First-principles data

Q: What does PBE+U give for MnTa2O7 in Cm, No. 8?
A: The average volume per atom is 13.4 A^3/atom.

Task: estimate the PBE result for InNaO in P4/mmm, No. 123 (remark: doubtful).
Answer: average volume per atom 17.5 A^3/atom

Task: estimate the PET-MAD-S 1.6 (machine-learned potential) result for Li3SI in R3, No. 146.
Answer: average volume per atom 21.2 A^3/atom

Task: estimate the PET-OMat-S (machine-learned potential) result for ordered Sn0.25Ge0.625Si0.125 in P3m1, No. 156.
Answer: average volume per atom 26.5 A^3/atom